bare bixbyite Y2O3(111), reaction Y(SCH3)2* + CH3SH(g) → Y(SCH3)3* + H* (on O) at a top Y atom (originally bonded to 5 O), 1.94 nm² cell by RPBE//r²SCAN+rVV10 (remark: not checked against measurements; a state may be metastable) → energy change on ligand uptake -0.60 eV
tetragonal SrTiO3 (I4/mcm), chromium incorporated on the titanium sublattice (CrTi), μ_tot(q = 0) = 2 μB, μ_tot(q = -1) = 3 μB by DD-r²SCAN (remark: depends on the cell's size; may include a distortion of the host itself) → charge-state transition level (0/-1) referenced to the VBM 1.36 eV, charge-state transition level (0/-1) under the CBM 2.39 eV
bare GaN(10-10), C atom (bonded to H and 2 C; C-C 1.38 to 1.43 Å) of intact adsorbed Pt(MeCp)Me3, coverage 1.01 per nm² by HSE06 ΔSCF on r²SCAN+rVV10 geometries (remark: not checked against measurements; partly dissociated, with a bond stretched by over 18%; at best metastable, as a reacted form is lower) → core-level C 1s binding-energy shift (relative to C bonded to H, 2 C and Pt in gaseous Pt(MeCp)Me3, 1.41, 1.43 and 2.33 Å from its heavy neighbours) -1.07 eV
ZnO (wurtzite), Na content 8.33% and In content 8.33% of cation sites, stress-free, single Zn40Na4In4O48 special quasirandom structure, collective polarization reversal through the hexagonal-BN-like intermediate by HSE06 on r²SCAN+rVV10 geometries (remark: not checked against measurements) → ferroelectric switching energy barrier 83.3 meV per formula unit